adsorbed RuF on Al/Ru-terminated RuAl(110) | RPBE//rev-vdW-DF2 (remark: the same calculation in rev-vdW-DF2 missed its lab check) | formation energy (reference species: Ru(s), HF(g), H2(g)) 0.44 eV
CH2OH adsorbed on Ru(0001) already carrying 5.9 CO adsorbates per square nanometre, cell cross-section 1.02 nm^2 | r2SCAN+rVV10//rev-vdW-DF2 (remark: the same calculation in rev-vdW-DF2 missed its lab check on clean surfaces) | formation energy relative to CH4(g), H2O(g) and H2(g) 0.56 eV | shift in adsorption energy vs. the clean surface (positive if weaker) -0.18 eV
a Si vacancy near the interface of SiO2 on Si0.75Ge0.25(110) strained to Si, 2.6 Å into the Si0.75Ge0.25 from interface 2, at a site bonded to 2 Ge + 2 Si, Fermi level at the VBM of Si0.75Ge0.25, against Si | HISS (remark: one site in one model; not checked against measurements) | formation energy, charge state -1 4.74 eV | formation energy, charge state -2 5.90 eV
CCHCHCHCHCC adsorbed on Al/Cu-terminated θ-CuAl2(101) | optB88-vdW//rev-vdW-DF2 (remark: the same calculation in rev-vdW-DF2 missed its lab check) | E_f (vs. CH4(g), H2(g)) 9.77 eV